According to r2SCAN meta-GGA, VMoB3 (space group Amm2) (1 + 1 superlattice) has an average nearest-neighbor distance around Mo (CN = 7) of 2.319 Å.